Computed values

Task: estimate the HSE12s result for a (11-20)-oriented H1 Rb1 S1 surface [R3m] (12.9 Å thin film).
Answer: electron affinity (EA) 1.4 eV

Task: estimate the DFT-r2SCAN result for a (001)-oriented As1 Ca1 Zn1 surface [C2/m] (12.7 Å thin film).
Answer: electron affinity (EA) 2.4 eV

Q: What does DFT-r2SCAN give for a (11-20)-oriented ordered Ga0.25Al0.75As0.5Sb0.5 surface [P3m1] (8.3 Å thin film)?
A: The electron affinity (EA) is 3.7 eV.

Task: estimate the DFT-HSE06 result for a (010)-oriented In1 Sb2 Se1 surface [P-1] (13.9 Å thin film).
Answer: electron affinity (EA) 3.8 eV

Q: What does DFT-PBEsol give for the (11-20) surface of TlCdCrCl6 [P312] (13.0 Å film)?
A: The electron affinity (EA) is 5.4 eV.

Q: What does WC give for a sheet of W2Mo3S2Se8?
A: The electron affinity (EA) is 3.9 eV.

Q: What does DFT-HSE06 give for a (100)-oriented Cu2 Ge1 S3 surface [Imm2] (5.6 Å thin film)?
A: The electron affinity (EA) is 5.0 eV.

Task: estimate the DFT-PBEsol result for a (11-20)-oriented Cr1 La2 O6 Zn1 surface [R-3] (5.5 Å thin film).
Answer: electron affinity (EA) 3.5 eV